DFT results

- a-HfO2 slab with 6.7 surface OH per nm², reaction [C5H7O2]* + HfCpCl3 → Cl* + [C5H7O2]Hf(C5H5)Cl2* (HfCpCl3 = trichloro(cyclopentadienyl)hafnium) at a full inhibitor layer of acetylacetone (enol) (bound by Hacac + OH* → C5H7O2* + H2O; 3.3 per nm²), cell footprint 1.19 nm²: rev-vdW-DF2//r²SCAN+rVV10 (remark: not checked against measurements; in the adsorbed product the ligand only bridges to the surface; one patch of a glass that a learned potential made) ΔEr for forming the adsorbed products from the non-interacting reactants -0.05 eV